Computed values

[PBE0@PBE] InGaAlP₃ (No. 8): calculated Eg = 2.85 eV
[r²SCAN] Ca₃RuMnO₇ (No. 107): maximum local spin moment = 3.070 Bohr magnetons
[PBE+D3(BJ)] Mg₃GeO₄ (No. 65): incompressibility = 140 GPa
[BLYP] wolframite-type scandium tantalate (No. 13): calculated Eg = 3.85 eV
[r²SCAN] Ni2Cu3 (C2/m), -3% biaxial strain in the (001) plane: volume = 10.7 Å³/atom
[PBEsol] Sn₂SeTe (No. 123): heat of formation = -0.33 eV/atom
[r²SCAN] MoSeTe, sheet, +1.2% biaxial strain in its plane (remark: doubtful): electron affinity (EA) = 4.56 eV
[r²SCAN] CdMnSe₂ (No. 6): calculated Eg = 1.47 eV